DFT results

SiSbSe3, neutral Sb vacancy in a sheet, 30-atom cell, from the pure elements | mBEEF (remark: doubtful: it includes the strain energy of another functional's geometry) | defect formation energy 1.8 eV
ZrS3, Cl substituting for S (3-fold site) in a sheet, 4.17% Cl | HSEsol (remark: doubtful: the k-mesh, or the interpolation on it, may be too coarse) | work function 6.0 eV
spinel zinc gallate, Na$_{\mathrm{Zn}}$ center, 1 in 8 | BEEF-vdW | net spin moment of the cell 0.998 μB | largest spin moment on one atom 0.087 μB
Al1 Ca2 Pt3 Si4 in C222, #21, Ni$_{\mathrm{Pt}}$ center (4-fold site), 1 in 9 | HSE (remark: doubtful: it includes the strain energy of another functional's geometry) | substitution energy 1.4 eV
Cs2PbSbH in P21/m, (010) surface, 13.9 Å film | rMS-RPBEl (remark: doubtful: the gap is so narrow that the bands may be crossed or inverted) | theoretical band gap 0.1 eV
Ir2 Ni1 in Pnma, #62, Va$_{\mathrm{Ni}}^{0}$ center, 24-atom cell, Ir-rich | GGA-PBEsol | defect formation energy 2.0 eV
Cd1 Mg2 S4 Zn1 in P3m1, #156, Hg$_{\mathrm{Cd}}$ center (site 2 of 2), 1 in 6 | HSE | theoretical widest gap near the Fermi level 2.597 eV | theoretical gap between filled and empty levels 2.597 eV
tetragonal SrHfO3 in I4/mcm, Ru substituting for Hf, 1 in 6 | HSE (remark: doubtful) | theoretical widest gap near the Fermi level 1.320 eV [experimental value: undoped SrHfO3 (cubic perovskite, Pm-3m): band gap = 6.1 eV]
Cd3 S3 Se1 Zn1 in Cm, #8, (0 1 0) face, 8.1 Å film | SevenNet-l3i5+D3(BJ) (machine-learned potential) | surface energy 0.5 J/m²
K2TeI4 in I4/mmm | GGA-PBEsol | static permittivity 9
Bi1 Ga2 Sb1 in P-4m2, #115, P$_{\mathrm{Bi}}$ center, 1 in 8 | HSE (remark: doubtful: it includes the strain energy of another functional's geometry) | substitution energy -0.5 eV
Al2 As3 In1 in Pmn2$_{1}$, #31, (1 0 0) face, 8.2 Å film | LDA | theoretical smallest direct gap 1.387 eV